DFT results

rhombohedral PbSnSeTe (R3m, #160), at 3 GPa | PBEsol | frequency of the lowest Γ-point optical mode (negative values denote imaginary frequencies): 65.65 cm⁻¹
trigonal CsRbHfF6 (P3m1, #156) | PET-MAD-S 1.6 (machine-learned potential) | frequency of the lowest Γ-point optical mode (negative values denote imaginary frequencies): 50.95 cm⁻¹
ZnMn2Te3 (P-3m1) | SevenNet-l3i5 (machine-learned potential) (remark: doubtful: it relaxed to a cell whose proportions differ from the given one's by over 8%) | frequency of the lowest Γ-point optical mode (negative values denote imaginary frequencies): 22.64 cm⁻¹
orthorhombic B3Al2Sb5 (Imm2, #44) | SevenNet-0 (machine-learned potential) | frequency of the lowest Γ-point optical mode (negative values denote imaginary frequencies): 53.96 cm⁻¹
AgCuCl2 (P3m1), at 6 GPa | PBEsol+D3(BJ) (remark: doubtful: it relaxed to a cell whose proportions differ from the given one's by over 8%) | frequency of the lowest Γ-point optical mode (negative values denote imaginary frequencies): -43.97 cm⁻¹
monoclinic AuCr2GaO4 (C2/m, #12) | PBEsol (remark: not the ground state) | frequency of the lowest Γ-point optical mode (negative values denote imaginary frequencies): 54.82 cm⁻¹
cubic strontium fluoride | LDA | frequency of the lowest Γ-point optical mode (negative values denote imaginary frequencies): 240.5 cm⁻¹ | average ε_∞: 2.327; vs observed: electronic permittivity 2.07 (fluorite)
monoclinic CuMnV2Te7 (C2, #5) | PET-OMat-S (machine-learned potential) (remark: doubtful: it relaxed to a cell whose proportions differ from the given one's by over 8%) | frequency of the lowest Γ-point optical mode (negative values denote imaginary frequencies): 27.74 cm⁻¹
trigonal Ga3AlAs4 (P3m1, #156), uniaxial strain ∥ [0001]: +2.4% | SevenNet-0+D3(BJ) (machine-learned potential) | frequency of the lowest Γ-point optical mode (negative values denote imaginary frequencies): 48.32 cm⁻¹
chalcopyrite copper gallium diselenide, at 4 GPa | PET-OMat-S (machine-learned potential) | frequency of the lowest Γ-point optical mode (negative values denote imaginary frequencies): 50.79 cm⁻¹
trigonal Si5Ge7 (P3, #143) | PET-OMAD-S (machine-learned potential) | frequency of the lowest Γ-point optical mode (negative values denote imaginary frequencies): 66.79 cm⁻¹
rhombohedral ScInN2 (R-3m, #166) | PBEsol | frequency of the lowest Γ-point optical mode (negative values denote imaginary frequencies): 133.3 cm⁻¹ | average ε_∞: 9.109
orthorhombic titanium monosilicide (Cmmm, #65), (100) biaxial strain, ε = -2.4% | PET-OMAD-S (machine-learned potential) | frequency of the lowest Γ-point optical mode (negative values denote imaginary frequencies): 240.2 cm⁻¹
cubic VCoSi (F-43m, #216), uniaxial strain ∥ [001]: +1% | PET-OMat-S+D3(BJ) (machine-learned potential) | frequency of the lowest Γ-point optical mode (negative values denote imaginary frequencies): 307.6 cm⁻¹
hexagonal Co2OS (P-6m2, #187), at 5 GPa | BLYP | frequency of the lowest Γ-point optical mode (negative values denote imaginary frequencies): 137.3 cm⁻¹
tetragonal Ge3Si (P-4m2, #115), +1.5% [100] uniaxial strain, lateral dimensions fixed | PBE | frequency of the lowest Γ-point optical mode (negative values denote imaginary frequencies): 87.00 cm⁻¹
rhombohedral thallium gallium telluride (R-3m, #166) | PBEsol | frequency of the lowest Γ-point optical mode (negative values denote imaginary frequencies): 54.38 cm⁻¹
cubic NiGaAs (F-43m, #216) | PBE | frequency of the lowest Γ-point optical mode (negative values denote imaginary frequencies): 161.2 cm⁻¹
rhombohedral LiHg3O2 (R-3m, #166) | PBEsol | frequency of the lowest Γ-point optical mode (negative values denote imaginary frequencies): -202.5 cm⁻¹
trigonal In2CrO6 (P-31m, #162), uniaxial strain ∥ [0001]: -1.5% | PBEsol | frequency of the lowest Γ-point optical mode (negative values denote imaginary frequencies): -139.8 cm⁻¹
WGeSi (Pm) | PET-OMAD-S (machine-learned potential) | frequency of the lowest Γ-point optical mode (negative values denote imaginary frequencies): 124.7 cm⁻¹
3R-MoS2 (R3m), +1.5% shear strain between [0001] and [11-20] | PBE+D3(BJ) | frequency of the lowest Γ-point optical mode (negative values denote imaginary frequencies): 285.2 cm⁻¹
trigonal CdMgS2 (P3m1, #156) | SevenNet-l3i5 (machine-learned potential) | frequency of the lowest Γ-point optical mode (negative values denote imaginary frequencies): 61.98 cm⁻¹
hexagonal LaH2F (P6/mmm, #191) | LDA (remark: doubtful) | frequency of the lowest Γ-point optical mode (negative values denote imaginary frequencies): 46.56 cm⁻¹
cubic perovskite strontium titanate, +1.6% [111] uniaxial strain, lateral dimensions fixed | PBEsol (remark: doubtful) | frequency of the lowest Γ-point optical mode (negative values denote imaginary frequencies): -123.1 cm⁻¹
zinc-blende HgSe (F-43m), +2.4% biaxial strain in the (001) plane, other dimensions held | Stillinger-Weber (force field) | frequency of the lowest Γ-point optical mode (negative values denote imaginary frequencies): 206.1 cm⁻¹
cubic AlIn3P4 (P-43m, #215) | r2SCAN | frequency of the lowest Γ-point optical mode (negative values denote imaginary frequencies): 70.11 cm⁻¹
monoclinic Li2CuAl3O6 (C2/m, #12) | SevenNet-l3i5 (machine-learned potential) | frequency of the lowest Γ-point optical mode (negative values denote imaginary frequencies): -139.3 cm⁻¹
orthorhombic YSc3AlInAs6 (Pmm2, #25) | SevenNet-l3i5 (machine-learned potential) | frequency of the lowest Γ-point optical mode (negative values denote imaginary frequencies): 30.93 cm⁻¹
RuIrCu4Al6 (P2/m) | SevenNet-0 (machine-learned potential) | frequency of the lowest Γ-point optical mode (negative values denote imaginary frequencies): -71.85 cm⁻¹
rhombohedral ZnSnNAs (R3m, #160) | PET-OMAD-S (machine-learned potential) | frequency of the lowest Γ-point optical mode (negative values denote imaginary frequencies): 63.73 cm⁻¹
hexagonal MoSn2 (P6222, #180), (0001) biaxial strain, ε = +1.6% | SevenNet-l3i5 (machine-learned potential) (remark: doubtful: it relaxed to a cell whose proportions differ from the given one's by over 8%) | frequency of the lowest Γ-point optical mode (negative values denote imaginary frequencies): -97.64 cm⁻¹